Simulation summary

r2SCAN predicts that a carbon-on-arsenic substitution next to an arsenic-on-boron antisite defect (C_As–As_B) in cubic BAs (F-43m) (defect charge of -1) (remark: such values missed their lab check; one k-point can split like atoms by about 0.3 eV) has an initial-state As 3d core-level binding energy shift relative to the pristine crystal for an atom 3.9 Å from the defect center (higher value of 2 inequivalent site types at that distance) of -0.47 eV.

r2SCAN predicts that the arsenic vacancy next to a zinc-on-gallium substitution (V_As–Zn_Ga) in GaAs (defect charge of 0) (remark: such values missed their lab check; one k-point can split like atoms by about 0.3 eV) has an initial-state As 3d core-level shift (CLS) in binding energy vs. pristine bulk, mean over 3 atoms 3.0 Å from the defect centre of -0.24 eV, an initial-state As 3d core-level shift (CLS) in binding energy vs. pristine bulk, mean over 2 atoms 4.0 Å from the defect centre of 0.05 eV, an initial-state As 3d core-level shift (CLS) in binding energy vs. pristine bulk, mean over 2 atoms 4.2 Å from the defect centre of -0.07 eV, an initial-state As 3d core-level shift (CLS) in binding energy vs. pristine bulk, mean over 2 atoms 4.3 Å from the defect centre of 0.20 eV and an initial-state As 3d core-level shift (CLS) in binding energy vs. pristine bulk, mean over 2 atoms 5.2 Å from the defect centre of -0.06 eV.

r2SCAN gives a tin-on-indium substitution next to a carbon-on-arsenic substitution (Sn_In–C_As) in CuAu-I ordered InGaAs2 (net charge 0 e, In/Ga ordering on alternate (001) planes, unlike the near-random real alloy) (remark: such values missed their lab check; one k-point can split like atoms by about 0.3 eV) an initial-state As 3d BE shift vs. pristine bulk (one atom, 3.2 Å from defect center) of 0.28 eV, an initial-state As 3d core-level shift (CLS) in binding energy vs. pristine bulk, mean over 2 atoms 3.3 Å from the defect centre of 0.28 eV, an initial-state As 3d core-level shift (CLS) in binding energy vs. pristine bulk, mean over 2 atoms 4.1 Å from the defect centre of -0.06 eV, an initial-state As 3d core-level shift (CLS) in binding energy vs. pristine bulk, mean over 2 atoms 4.2 Å from the defect centre of -0.08 eV, an initial-state As 3d core-level shift (CLS) in binding energy vs. pristine bulk, mean over 2 atoms 4.9 Å from the defect centre of -0.07 eV and an initial-state As 3d BE shift vs. pristine bulk (one atom, 5.0 Å from defect center) of -0.05 eV.